Computed values

## sublimation 1/2 Cu2(C8H17N2O)2(s) → CuC8H17N2O(g) (C8H17N2O has SMILES COC(=NC(C)C)[N-]C(C)C), molecular crystal, space group P-1, 4 formula units per primitive cell
r²SCAN-D4//rev-vdW-DF2 results
remark: the same calculation in rev-vdW-DF2 missed its lab check on differences between like compounds
ΔE_sub (static, no vibrations): 313.3 kJ/mol
latent heat of sublimation at 298 K, estimated by subtracting 2RT from the static energy: 308.4 kJ/mol

## solid Ga(C8H20N3)H2 (C8H20N3 has SMILES CN(C)CC[N-]CCN(C)C), molecular crystal, space group Pbcn, 4 formula units per primitive cell
rev-vdW-DF2 results
remark: this method missed its lab check on differences between like compounds; this functional's sublimation energies depend on the pseudopotentials
ΔE_sub (static, no vibrations): 88.8 kJ/mol
latent heat of sublimation at 298 K, estimated by subtracting 2RT from the static energy: 83.9 kJ/mol
E_coh (relative to isolated molecules at the in-crystal geometry): 89.9 kJ/mol
negative of the monomer deformation energy in the crystal (−E_def): -1.1 kJ/mol

## sublimation 1/2 Al2(C6H11O)2Cl4(s) → AlC6Cl2H11O(g) (C6H11O has SMILES [O-]C1CCCCC1), molecular crystal, space group P-1, 1 formula unit per primitive cell
r²SCAN+rVV10//rev-vdW-DF2 results
remark: the same calculation in rev-vdW-DF2 missed its lab check on differences between like compounds
ΔE_sub (static, no vibrations): 236.9 kJ/mol
heat of sublimation at 298 K: 231.4 kJ/mol

## sublimation 1/2 Cu2(C10H17N2)2(s) → CuC10H17N2(g) (C10H17N2 has SMILES CC1(C)CC2CC(C)(C)[N-]C2=N1), molecular crystal, space group Pbca, 4 formula units per primitive cell
PBE0-D4//rev-vdW-DF2 results
remark: the same calculation in rev-vdW-DF2 missed its lab check on differences between like compounds
ΔE_sub (static, no vibrations): 343.7 kJ/mol
heat of sublimation at 298 K: 337.3 kJ/mol